Calculated properties

r2SCAN predicts that the Ta-Cr-Mn compound Ta4CrMn (space group P4/mmm) has a mean imaginary part of the interband dielectric function from 800 to 2500 nm of 29. r2SCAN predicts that lanthanum iridium palladium boride (La2Ir3Pd2B4) (space group Fmmm) has a mean imaginary part of the interband dielectric function from 800 to 2500 nm of 26. r2SCAN gives LaCuAl (space group Pnma) a mean imaginary part of the interband dielectric function from 800 to 2500 nm of 35. r2SCAN gives the Fe-Ni-Pd-Pt compound FeNiPdPt (space group I-4m2) a mean imaginary part of the interband dielectric function from 800 to 2500 nm of 34. r2SCAN predicts that iron cobalt copper nitride (Fe2CoCuN) (space group P4/mmm) has a mean imaginary part of the interband dielectric function from 800 to 2500 nm of 25. r2SCAN gives scandium ruthenium platinum silicide (Sc2RuPt3Si4) (space group P-4m2) a mean imaginary part of the interband dielectric function from 800 to 2500 nm of 28. r2SCAN gives the Pt-Au-Ga compound Pt9AuGa2 (space group P4/mmm) a mean imaginary part of the interband dielectric function from 800 to 2500 nm of 46. r2SCAN gives Sc4Rh3Pt (space group R-3m) a mean imaginary part of the interband dielectric function from 800 to 2500 nm of 24. r2SCAN gives Ti2Pd3Au6 (space group C2/m) a mean imaginary part of the interband dielectric function from 800 to 2500 nm of 37. r2SCAN gives CeNiGa (space group P-62m) a mean imaginary part of the interband dielectric function from 800 to 2500 nm of 43. r2SCAN gives the Sc-Ga-Al compound Sc2Ga2Al3 (space group C2/m) a mean imaginary part of the interband dielectric function from 800 to 2500 nm of 39. r2SCAN gives yttrium nickel antimonide (Y2NiSb) (space group Amm2) a mean imaginary part of the interband dielectric function from 800 to 2500 nm of 19.